Computed values

Cu2CdGeTe2Se2 (C2), vanadium at the copper position, in the growth that favours it most; r2SCAN+rVV10 with HSE06 band edges (remark: further charges may be stable); formation energy with Fermi level at valence band top (charge +2) 1.21 eV; formation energy with Fermi level at valence band top (charge +1) 1.42 eV
RbPSe6 (110) surface (Pca21), top layer RbSe, then 2 Se; r2SCAN+rVV10; outer atoms move out from slab middle (Rb) -0.23 Å; outer atoms move out from slab middle (Se) 0.24 Å